Ca3O6W [R3, rhombohedral], (11-20) slab, against: GaN
functional: band alignment in G0W0 (on r2SCAN's bands)
remark: about 0.4 eV more on a face of like energy
ΔEc relative to GaN (G0W0): 1.30 eV